Calculated properties

Compound	Space group	Case	Theory	Remark	Phonon thermal conductivity at 200 K [W m-1 K-1]	Phonon thermal conductivity at 400 K [W m-1 K-1]	Phonon thermal conductivity at 600 K [W m-1 K-1]
cubic diamond (carbon)	-	substitutional silicon, neutral, 1e20 defects/cm³	HSE06 (partly with r2SCAN force constants) + T-matrix and Boltzmann transport	the same calculation in r2SCAN missed its lab check	2220	750	566
monoclinic gallium oxide	-	substitutional tungsten impurity at the gallium site, octahedral Ga site, charge +3, no free-carrier scattering, 1e20 defects/cm³, averaged over directions	PBEsol (partly with r2SCAN force constants) + T-matrix and Boltzmann transport	the same calculation in r2SCAN missed its lab check on dopants that give free carriers; the defect's scattering is probably a little low; the change in the bonds probably reaches beyond the atoms calculated	13.6	8.03	5.86
c-boron nitride	-	substitutional titanium impurity at the boron site, charge +1, no free-carrier scattering, 1e20 defects/cm³	r2SCAN + T-matrix and Boltzmann transport	this method missed its lab check on dopants that give free carriers; the defect's scattering is probably a little low	480	288	246
3C-silicon carbide	F-43m	substitutional iron impurity at the silicon site, charge +1, 1 unpaired electron, no free-carrier scattering, 1e20 defects/cm³	HSE06 (partly with r2SCAN force constants) + T-matrix and Boltzmann transport	the same calculation in r2SCAN missed its lab check on dopants that give free carriers; the defect's scattering is probably a little low; leaves out scattering by the defect's spin or reorientation; may not be converged in the phonon mesh; from a small supercell, whose images affect the defect strongly	413	207	144
alpha-Al2O3	R-3c	Nb on Al's site, charge +2, no free-carrier scattering, 1e20 defects/cm³, averaged over directions	HSE06 (partly with r2SCAN force constants) + T-matrix and Boltzmann transport	the same calculation in r2SCAN missed its lab check on dopants that give free carriers; the defect's scattering is probably a little low; may not be converged in the phonon mesh	43.6	20.3	14.0
magnesium oxide	-	substitutional nitrogen impurity at the oxygen site, neutral, 1 unpaired electron, 1e20 defects/cm³	HSE06 (partly with r2SCAN force constants) + T-matrix and Boltzmann transport	the same calculation in r2SCAN missed its lab check; leaves out scattering by the defect's spin or reorientation; the change in the bonds probably reaches beyond the atoms calculated	68.8	34.4	22.2
gallium nitride	-	substitutional selenium impurity at the nitrogen site, charge +1, no free-carrier scattering, 1e20 defects/cm³, averaged over directions	r2SCAN + T-matrix and Boltzmann transport	this method missed its lab check on dopants that give free carriers; the defect's scattering is probably a little low	178	96.1	68.7
zinc-blende GeSi	F-43m	Nb on Si's site, ordered model, charge -1, 2 unpaired electrons, no free-carrier scattering, 1e20 defects/cm³	r2SCAN + T-matrix and Boltzmann transport	this method missed its lab check on dopants that give free carriers; leaves out scattering by the defect's spin or reorientation; the real, disordered material conducts heat much less well	58.4	34.4	25.9
indium phosphide	-	substitutional tin impurity at the phosphorus site, charge -1, no free-carrier scattering, 1e20 defects/cm³	PBEsol (partly with r2SCAN force constants) + T-matrix and Boltzmann transport	the same calculation in r2SCAN missed its lab check on dopants that give free carriers; the defect's scattering is probably a little low	29.9	16.2	10.9
aluminum nitride	-	substitutional platinum impurity at the aluminum site, charge -3, Pt relaxed off the site, no free-carrier scattering, 1e20 defects/cm³, averaged over directions	PBEsol (partly with r2SCAN force constants) + T-matrix and Boltzmann transport	the same calculation in r2SCAN missed its lab check on dopants that give free carriers; the defect's scattering is probably a little low	80.3	61.2	49.1
zinc-blende GaAs	F-43m	Pt on Ga's site, charge -1, no free-carrier scattering, 1e20 defects/cm³	HSE06 (partly with r2SCAN force constants) + T-matrix and Boltzmann transport	the same calculation in r2SCAN missed its lab check on dopants that give free carriers; the defect's scattering is probably a little low; rough, as its electronic state depends on the k-points; the force constants are rough	25.8	15.9	11.7
indium arsenide	-	substitutional nitrogen impurity at the arsenic site, neutral, 1e20 defects/cm³	HSE06 (partly with r2SCAN force constants) + T-matrix and Boltzmann transport	the same calculation in r2SCAN missed its lab check	31.2	15.7	10.0
bixbyite indium oxide	-	hydrogen interstitial defect, charge +1, no free-carrier scattering, 1e20 defects/cm³	PBEsol (partly with r2SCAN force constants) + T-matrix and Boltzmann transport	the same calculation in r2SCAN missed its lab check on dopants that give free carriers; the defect's scattering is probably a little low	20.3	8.87	5.93
ZnInGaO4	R3m	P on O's site, ordered model, (3 Ga + 1 Zn)-coordinated O site, charge -1, no free-carrier scattering, 1e20 defects/cm³, averaged over directions	PBEsol (partly with r2SCAN force constants) + T-matrix and Boltzmann transport	the same calculation in r2SCAN missed its lab check on dopants that give free carriers; the defect's scattering is probably a little low; the real, disordered material conducts heat much less well	24.3	11.9	8.05
B3 aluminum phosphide	-	substitutional hydrogen impurity at the phosphorus site, neutral, H relaxed off the site, like an interstitial beside a vacancy, 1e20 defects/cm³	r2SCAN + T-matrix and Boltzmann transport	this method missed its lab check	51.9	31.6	23.5
zinc oxide	-	lithium interstitial defect, charge +1, no free-carrier scattering, 1e20 defects/cm³, averaged over directions	r2SCAN + T-matrix and Boltzmann transport	this method missed its lab check on dopants that give free carriers; the defect's scattering is probably a little low	56.8	27.0	17.2